Task: estimate the DD-RSH-CAM result for Al substituting for Zn in trigonal SrZn2As2 [P-3m1, no. 164].
Answer: transition level above valence band (+1/0) 1.32 eV and transition level below conduction band (+1/0) 0.00 eV

Q: What does DFT-HSE06 give for Nb on Si's site in BaSi(PO4)2 [C2/m]?
A: The transition level above valence band (-2/-3) is 6.83 eV and the transition level below conduction band (-2/-3) is 0.56 eV.

Task: estimate the DFT-HSE06 result for a N-on-Si antisite in α-Si3N4 [P31c, no. 159] (site 6c at 0.08 0.51 0) (remark: further charges may be stable).
Answer: transition level above valence band (-2/-3) 4.26 eV and transition level below conduction band (-2/-3) 1.87 eV

Task: estimate the r2SCAN+rVV10 with HSE06 band edges result for a Hg-on-Ag antisite in tetragonal Ag2HgI4 [P-42m, no. 111] (remark: further charges may be stable).
Answer: transition level above valence band (+1/-1) 1.53 eV and transition level below conduction band (+1/-1) 0.50 eV

Q: What does DFT-HSE06 give for Fe substituting for Mg in inverse spinel MgGa2O4 [Imma, no. 74]?
A: The transition level above valence band (+2/+1) is 0.36 eV, the transition level below conduction band (+2/+1) is 4.19 eV, the transition level above valence band (+1/0) is 3.15 eV and the transition level below conduction band (+1/0) is 1.40 eV.

Task: estimate the r2SCAN with HSE06 band edges result for the Ag vacancy in tetragonal AgZnVO4 [I-4, no. 82] (remark: further charges may be stable).
Answer: transition level above valence band (0/-1) 1.23 eV and transition level below conduction band (0/-1) 2.53 eV

Task: estimate the PBE0 result for Ga substituting for Hf in monoclinic HfZrO4 [Pc, no. 7] (an ordered alloy) (remark: the host may rearrange around Ga_Hf(+1)).
Answer: transition level above valence band (+1/0) 0.93 eV

Task: estimate the PBE0 result for the Zr-Y pair (Zr_Hf–Y_Hf) in orthorhombic HfO2 [Pca21, no. 29].
Answer: transition level above valence band (+1/0) 0.85 eV and transition level above valence band (0/-1) 0.95 eV

Task: estimate the r2SCAN with HSE06 band edges result for Sn vacancy in pyrite-type SnO2 [Pa-3] (remark: further charges may be stable).
Answer: transition level above valence band (0/-4) 2.13 eV and transition level below conduction band (0/-4) 0.43 eV

Q: What does r2SCAN+rVV10 with HSE06 band edges give for Sn substituting for Sb in monoclinic BiSb7Te12 [C2/m, no. 12] (site 8j at 0.15 0.38 0.19)?
A: The transition level above valence band (0/-1) is 0.00 eV and the transition level below conduction band (0/-1) is 0.48 eV.

Q: What does DFT-HSE06 give for a S-on-Cd antisite in orthorhombic Mg2CdS3 [Fdd2, no. 43]?
A: The transition level above valence band (+2/+1) is 0.30 eV, the transition level below conduction band (+2/+1) is 3.27 eV, the transition level above valence band (+1/0) is 1.06 eV, the transition level below conduction band (+1/0) is 2.51 eV, the transition level above valence band (0/-1) is 2.36 eV and the transition level below conduction band (0/-1) is 1.21 eV.

Task: estimate the r2SCAN with HSE06 band edges result for In substituting for Cd in monoclinic Cu2CdGeSe3S [Cm, no. 8].
Answer: transition level above valence band (+1/0) 1.01 eV and transition level below conduction band (+1/0) 0.01 eV